compound & case & functional & remark & result \\
\hline
(0001)-oriented α-Al$_2$O$_3$ with a hydroxylated surface (15.3 bridging OH sites/nm²) & band of the bend of OH bonded to two Al (the highest in wavenumber of 3 such; 6 modes per cell) at the reacting site before the step O-H* + HfBr4 → O-HfBr3* + HBr, supercell cross-section 1.4 nm² & rev-vdW-DF2 & not checked against measurements & IR intensity per cell with the field normal to the surface 49 km/mol \\
hydroxylated (101) face of α-cristobalite SiO$_2$ with 4.9 OH nm⁻² present as single silanols & band of the O-H stretch of OH bonded to In (2 modes per cell) at the reacting site before the step In-O-H* + HfCl4 → In-O-HfCl3* + HCl (earlier: InMe3 binds at O-H and loses Me as CH4, then H2O replaces the grafted group's Me with OH, releasing CH4 (twice)), supercell cross-section 1.6 nm² & rev-vdW-DF2 & not checked against measurements & IR intensity per cell with the field normal to the surface 22 km/mol \\
otherwise clean Si(001)-(2×1) surface & band of the bend of CH bonded to three Si (2 modes per cell) at the reacting site before the step Cl* + H* → HCl(g) (at the two atoms of one dimer (Si-Cl and C-H)), supercell cross-section 2.4 nm² & PBEsol & not checked against measurements; rough, from few k-points & in-plane infrared intensity I$_x$ + I$_y$ per cell 150 km/mol \\
β-Si$_3$N$_4$(0001) with 6.0 OH/nm² and 6.0 NH/nm² & band of the symmetric C-H stretch of CH3 bonded to N (6 modes per cell) at the reacting site after the step O-H* + Hf(NMe2)4 → O-Hf(NMe2)3* + HNMe2, supercell cross-section 1.5 nm² & PBEsol & not checked against measurements; the product may have lower forms & IR intensity per cell with the field normal to the surface 75 km/mol \\